Q: What does r2SCAN with semicore states give for an O atom (bonded to 1 In, 1 Ga and 1 Zn at 1.80 to 2.08 Å) in amorphous InGaZnO₄ with a low mass density of 4.75 g cm⁻³ (defect-free, quenched sample 4) (remark: such values missed their lab check; a learned potential made the glass)?
A: The ¹⁷O quadrupole coupling constant (C_Q) is 4.89 MHz.